Simulation summary

PBE0-D3(BJ)/SMD//B3LYP-D4 run on aqueous cleavage of the Si-O bond of Si(C(CH3)3)(CH3)2-OSiH3 (a cluster model of a silylated oxide or low-k film) by HF2⁻, 3 extra explicit H2O, [etchant] = 1 M, direct route, no adduct (remark: this method missed its lab check) finished: free energy of the pre-reaction complex with respect to the isolated reactants at 25 °C = 26.4 kJ/mol, free energy of activation (ΔG‡) measured from the separate reactants for Si-O bond rupture accompanied by Si-F bond formation and hydrogen transfer at 25 °C = 111.1 kJ/mol, ΔG_PC relative to isolated reactants (T = 25 °C) = 31.7 kJ/mol
LC-ωPBE-D3(BJ)/SMD//B3LYP-D4 run on Zr silicate Si-O scission by F⁻(aq) (cluster model SiF3-OZr(OH)3), 3 extra explicit H2O, [etchant] = 1 M, associative pathway (remark: this method missed its lab check; includes the metal's uptake of water; the metal may hold too few waters; forms with a further bridge, which can be much lower, were left out) finished: free energy of the pre-reaction complex with respect to the isolated reactants at 25 °C = -21.6 kJ/mol, ΔG_TS1 relative to the sum of the isolated reactants (Si–F bond making, T = 25 °C) = -17.0 kJ/mol, Gibbs free energy of the first intermediate (adduct) relative to the separated reactants at 25 °C = -38.0 kJ/mol, Gibbs free energy change from the isolated reactants to the second transition state (involving 2 H transfers) at 25 °C = -6.8 kJ/mol, Gibbs free energy change from the separated reactants to the second intermediate, an adduct, at 25 °C = -21.5 kJ/mol, third transition-state free energy at 25 °C for silicon–oxygen bond formation with hydrogen transfer, referenced to infinitely separated reactants = -1.7 kJ/mol